Calculated properties

Calculations on the (Ta$_{\mathrm{Hf}}$ + Ba$_{\mathrm{Hf}}$) complex in monoclinic hafnia (charge 0, spin 1/2, about C1 symmetry, nucleus: O with 2 Hf at 2.00 to 2.06 Å, 1 O at 2.04 Å and 1 Ba at 2.45 Å, 2.04 Å from the atom with the most spin) with DFT-HSE06 (remark: this charge is never the stable one) yield a ¹⁷O HFC principal value A$_{ii}$ (lowest in magnitude) of 5.82 MHz, an oxygen-17 hyperfine interaction tensor eigenvalue with the middle absolute value of 7.48 MHz, a ¹⁷O HFC principal value A$_{ii}$ (greatest in magnitude) of -212 MHz and a core contribution to the ¹⁷O Fermi contact term of 62.5 MHz.